Relaxed structures from a DFT study of F on C's site next to a vacancy of Si in SiC (P63mc); 4H polytype

They can include metastable forms, forms that only their symmetry keeps from distorting, and reference structures, such as a clean host or a free molecule. Many lattices were held, and may come from another functional. Learned potentials proposed many of the starting structures, and made any amorphous part.

A supercell with the defect (47 C, 1 F and 47 Si atoms, charge -2, net moment 1 μB), relaxed in r2SCAN:
95
Lattice="9.2337 5.3311 0 -9.2337 5.3311 0 0 5.3311 10.0772" pbc="T T T"
Si 0.006 0.014 0.022
Si -4.591 2.669 0.005
Si 1.51 2.671 0.009
Si 4.608 2.68 0.008
Si -6.148 5.34 0.008
Si 3.068 5.344 0.012
Si 6.155 5.347 0.021
Si 0.016 5.355 0.044
Si -1.536 7.992 0.009
Si 1.552 8.002 0.013
F -1.607 3.326 1.309
C -3.259 5.438 1.804
C 0.116 5.408 1.824
C 1.421 2.649 1.897
C -6.157 5.325 1.897
C 3.098 5.316 1.897
C 6.17 5.289 1.903
C -4.651 8.005 1.896
C -1.53 7.976 1.89
C 1.587 8.01 1.899
C 4.742 7.972 1.903
C 0.006 10.621 1.904
Si -4.586 4.424 2.534
Si 4.613 4.44 2.519
Si 1.466 4.462 2.5
Si 0.022 7.049 2.495
Si -6.212 7.105 2.515
Si -3.074 7.1 2.523
Si 3.13 7.094 2.511
Si -1.527 9.729 2.515
Si 1.553 9.763 2.521
Si -0.16 1.704 2.612
Si 6.329 7.03 2.613
C 1.531 4.439 4.41
C -6.169 7.102 4.408
C -3.08 7.098 4.413
C 0.005 7.096 4.404
C 3.091 7.1 4.409
C -4.617 9.765 4.415
C -1.537 9.764 4.414
C 1.54 9.765 4.417
C 4.616 9.767 4.422
C -1.559 4.416 4.525
C 6.156 7.092 4.473
C -0.001 12.427 4.475
Si -3.036 5.295 5.019
Si -0.055 5.296 4.997
Si 3.065 5.322 5.026
Si -7.703 8.006 5.036
Si -4.623 7.982 5.017
Si -1.532 7.977 5.017
Si 1.54 7.979 5.017
Si 4.621 7.997 5.042
Si -3.078 10.655 5.042
Si 0.001 10.658 5.046
Si 3.08 10.656 5.033
Si 7.69 8.04 5.059
C 0.006 5.343 6.941
C -4.634 7.992 6.902
C -1.539 8.004 6.913
C 1.551 7.993 6.906
C 4.617 8.01 6.933
C -6.157 10.667 6.922
C -3.08 10.67 6.917
C 0.004 10.67 6.92
C 3.078 10.666 6.923
C 6.142 10.678 6.949
C 1.539 13.344 6.929
C -1.538 13.317 6.967
Si -3.106 8.896 7.499
Si 0.024 8.9 7.514
Si -4.623 11.565 7.546
Si -1.54 6.224 7.552
Si 1.534 6.222 7.559
Si -6.156 8.892 7.559
Si 3.074 8.892 7.561
Si 6.162 8.898 7.568
Si -1.536 11.553 7.567
Si 1.545 11.568 7.553
Si 4.614 11.555 7.563
Si -0.006 14.229 7.567
C -3.12 8.918 9.357
C 0.034 8.92 9.376
C -4.627 11.576 9.432
C 1.551 11.575 9.422
C 1.542 6.228 9.459
C -1.538 6.277 9.492
C -6.14 8.896 9.461
C 3.063 8.895 9.462
C 6.157 8.902 9.467
C -1.536 11.552 9.45
C 4.615 11.559 9.462
C 0.001 14.232 9.468
Si -1.542 8.117 9.851
Si -3.079 10.679 10.056

A supercell with the defect (47 C, 1 F and 47 Si atoms, charge -2, net moment 1 μB), relaxed in HSE06:
95
Lattice="9.2337 5.3311 0 -9.2337 5.3311 0 0 5.3311 10.0772" pbc="T T T"
Si 0.006 0.014 0.021
Si -4.592 2.669 0.006
Si 1.51 2.672 0.01
Si 4.608 2.681 0.008
Si -6.148 5.341 0.008
Si 3.067 5.344 0.012
Si 6.155 5.347 0.021
Si 0.018 5.356 0.044
Si -1.536 7.992 0.008
Si 1.552 8.002 0.013
F -1.61 3.315 1.303
C -3.267 5.441 1.8
C 0.118 5.408 1.823
C 1.416 2.648 1.898
C -6.157 5.325 1.897
C 3.099 5.315 1.898
C 6.171 5.289 1.904
C -4.652 8.005 1.897
C -1.529 7.976 1.891
C 1.589 8.01 1.9
C 4.746 7.971 1.904
C 0.006 10.621 1.904
Si -4.591 4.422 2.535
Si 4.615 4.44 2.519
Si 1.467 4.463 2.5
Si 0.025 7.049 2.495
Si -6.214 7.106 2.515
Si -3.076 7.105 2.524
Si 3.132 7.093 2.512
Si -1.526 9.729 2.516
Si 1.553 9.764 2.521
Si -0.165 1.703 2.613
Si 6.336 7.03 2.614
C 1.532 4.439 4.41
C -6.17 7.101 4.409
C -3.08 7.097 4.414
C 0.006 7.096 4.405
C 3.093 7.1 4.41
C -4.617 9.765 4.416
C -1.536 9.764 4.415
C 1.54 9.765 4.417
C 4.616 9.767 4.422
C -1.558 4.416 4.526
C 6.158 7.092 4.474
C -0.002 12.427 4.476
Si -3.034 5.295 5.021
Si -0.056 5.295 4.998
Si 3.065 5.321 5.026
Si -7.703 8.007 5.036
Si -4.624 7.982 5.017
Si -1.531 7.977 5.016
Si 1.54 7.978 5.016
Si 4.623 7.996 5.042
Si -3.077 10.655 5.042
Si 0.002 10.658 5.045
Si 3.081 10.656 5.033
Si 7.691 8.04 5.063
C 0.007 5.344 6.941
C -4.634 7.992 6.902
C -1.539 8.004 6.914
C 1.552 7.993 6.906
C 4.617 8.011 6.933
C -6.156 10.667 6.922
C -3.08 10.67 6.917
C 0.005 10.67 6.919
C 3.078 10.666 6.923
C 1.539 13.344 6.929
C 6.142 10.679 6.95
C -1.538 13.316 6.969
Si -3.106 8.896 7.497
Si 0.025 8.9 7.513
Si -4.623 11.565 7.546
Si -1.539 6.223 7.551
Si 1.535 6.222 7.559
Si -6.156 8.892 7.559
Si 3.074 8.892 7.561
Si 6.162 8.898 7.568
Si -1.535 11.553 7.568
Si 1.545 11.568 7.552
Si 4.614 11.555 7.564
Si -0.006 14.229 7.567
C -3.122 8.918 9.355
C 0.035 8.921 9.375
C -4.627 11.577 9.431
C 1.552 11.576 9.421
C 1.543 6.228 9.46
C -1.538 6.276 9.49
C -6.14 8.896 9.462
C 3.063 8.895 9.463
C 6.157 8.902 9.467
C -1.535 11.551 9.45
C 4.614 11.559 9.463
C 0.001 14.232 9.468
Si -1.542 8.116 9.845
Si -3.08 10.68 10.049

A supercell with the defect (47 C, 1 F and 47 Si atoms, charge -2, net moment 1 μB), relaxed in PBEsol:
95
Lattice="9.2337 5.3311 0 -9.2337 5.3311 0 0 5.3311 10.0772" pbc="T T T"
Si 0.006 0.013 0.02
Si -4.595 2.669 0.01
Si 1.512 2.671 0.01
Si 4.608 2.678 0.009
Si -6.145 5.34 0.01
Si 3.064 5.343 0.011
Si 6.152 5.345 0.02
Si 0.007 5.354 0.026
Si -1.538 7.992 0.006
Si 1.548 8.003 0.012
F -1.579 3.314 1.335
C -3.22 5.424 1.816
C 0.11 5.411 1.821
C 1.417 2.647 1.899
C -6.151 5.321 1.898
C 3.086 5.316 1.898
C 6.164 5.293 1.902
C -4.653 8.006 1.898
C -1.534 7.981 1.89
C 1.582 8.005 1.9
C 4.74 7.971 1.906
C 0.006 10.625 1.903
Si -4.568 4.431 2.53
Si 4.61 4.44 2.519
Si 1.471 4.453 2.508
Si -6.212 7.103 2.514
Si -3.077 7.089 2.518
Si 0.013 7.065 2.501
Si 3.13 7.096 2.512
Si -1.531 9.735 2.514
Si 1.553 9.765 2.521
Si -0.162 1.709 2.604
Si 6.324 7.038 2.606
C 1.53 4.439 4.412
C -6.171 7.102 4.408
C -3.082 7.098 4.412
C 0.002 7.097 4.405
C 3.09 7.101 4.409
C -4.619 9.766 4.415
C -1.539 9.765 4.413
C 1.538 9.765 4.416
C 4.616 9.769 4.421
C -1.556 4.414 4.511
C 6.155 7.094 4.47
C -0.003 12.428 4.471
Si -3.036 5.297 5.017
Si -0.056 5.296 5.001
Si 3.065 5.323 5.027
Si -7.704 8.005 5.037
Si -4.624 7.982 5.016
Si -1.537 7.978 5.017
Si 1.539 7.98 5.017
Si 4.621 7.999 5.041
Si -3.08 10.656 5.04
Si 0 10.657 5.042
Si 3.08 10.656 5.032
Si 7.689 8.038 5.059
C 0.006 5.345 6.94
C -4.636 7.992 6.903
C -1.541 8.004 6.914
C 1.551 7.993 6.905
C 4.616 8.011 6.932
C -6.158 10.666 6.922
C -3.082 10.67 6.916
C 0.001 10.67 6.918
C 3.076 10.666 6.923
C 6.141 10.679 6.946
C 1.536 13.344 6.929
C -1.54 13.316 6.965
Si -3.107 8.896 7.502
Si 0.022 8.899 7.511
Si -4.623 11.565 7.547
Si 1.542 11.567 7.55
Si -1.542 6.224 7.552
Si 1.535 6.223 7.56
Si -6.158 8.892 7.56
Si 3.074 8.892 7.561
Si 6.16 8.898 7.566
Si -1.539 11.553 7.565
Si 4.612 11.556 7.564
Si -0.009 14.229 7.566
C -3.121 8.917 9.366
C 0.035 8.919 9.376
C -4.626 11.575 9.43
C -1.539 11.552 9.447
C 1.546 11.574 9.423
C 1.543 6.227 9.46
C -1.54 6.272 9.491
C -6.143 8.894 9.463
C 3.063 8.894 9.462
C 6.155 8.901 9.465
C 4.61 11.559 9.463
C -0.001 14.231 9.466
Si -1.542 8.109 9.854
Si -3.079 10.679 10.073

A supercell with the defect (47 C, 1 F and 47 Si atoms, charge -2, net moment 1 μB), relaxed in RPBE:
95
Lattice="9.2337 5.3311 0 -9.2337 5.3311 0 0 5.3311 10.0772" pbc="T T T"
Si -4.594 2.668 0.01
Si 1.511 2.671 0.011
Si 4.608 2.679 0.009
Si -9.227 5.344 0.02
Si -6.146 5.34 0.009
Si 3.065 5.343 0.012
Si 6.153 5.345 0.02
Si 0.011 5.356 0.036
Si -1.537 7.992 0.007
Si 1.55 8.002 0.013
F -1.591 3.318 1.34
C -3.227 5.426 1.816
C 0.1 5.404 1.828
C 1.413 2.646 1.9
C -6.152 5.322 1.898
C 3.089 5.315 1.898
C 6.167 5.291 1.902
C -4.653 8.004 1.898
C -1.531 7.979 1.89
C 1.586 8.007 1.9
C 4.746 7.969 1.906
C 0.007 10.624 1.902
Si -4.574 4.427 2.532
Si 4.612 4.44 2.519
Si 1.466 4.457 2.504
Si -6.215 7.104 2.514
Si -3.075 7.094 2.521
Si 0.018 7.058 2.498
Si 3.133 7.095 2.512
Si -1.529 9.733 2.514
Si 1.554 9.764 2.521
Si -0.171 1.706 2.607
Si 6.338 7.035 2.608
C 1.53 4.44 4.41
C -6.171 7.102 4.407
C -3.081 7.098 4.413
C 0.003 7.097 4.404
C 3.091 7.101 4.409
C -4.619 9.766 4.415
C -1.538 9.765 4.413
C 1.539 9.766 4.416
C 4.615 9.769 4.421
C -1.56 4.415 4.497
C 6.155 7.094 4.47
C -0.003 12.429 4.472
Si -3.036 5.296 5.016
Si -0.057 5.296 4.995
Si 3.065 5.323 5.026
Si -7.703 8.007 5.036
Si -4.624 7.982 5.016
Si -1.534 7.978 5.017
Si 1.539 7.98 5.016
Si 4.621 7.999 5.041
Si -3.079 10.656 5.04
Si 0 10.658 5.042
Si 3.08 10.656 5.032
Si 7.689 8.04 5.057
C 0.004 5.344 6.937
C -4.635 7.992 6.903
C -1.54 8.004 6.915
C 1.551 7.993 6.906
C 4.616 8.011 6.933
C -6.157 10.666 6.922
C -3.081 10.67 6.917
C 0.002 10.67 6.919
C 3.076 10.666 6.923
C 6.142 10.679 6.946
C 1.537 13.344 6.928
C -1.539 13.318 6.964
Si -3.107 8.896 7.501
Si 0.023 8.899 7.513
Si -4.623 11.565 7.547
Si -1.541 6.223 7.552
Si 1.534 6.222 7.558
Si -6.157 8.892 7.561
Si 3.074 8.892 7.561
Si 6.161 8.898 7.566
Si -1.538 11.553 7.566
Si 1.543 11.568 7.551
Si 4.613 11.555 7.564
Si -0.007 14.229 7.565
C -3.121 8.918 9.364
C 0.036 8.921 9.378
C -4.626 11.575 9.432
C -1.537 11.552 9.447
C 1.548 11.574 9.423
C 1.543 6.227 9.459
C -1.539 6.273 9.492
C -6.141 8.894 9.463
C 3.062 8.894 9.463
C 6.156 8.901 9.465
C 4.612 11.559 9.462
C 0 14.231 9.466
Si -1.542 8.111 9.852
Si -3.078 10.68 10.068
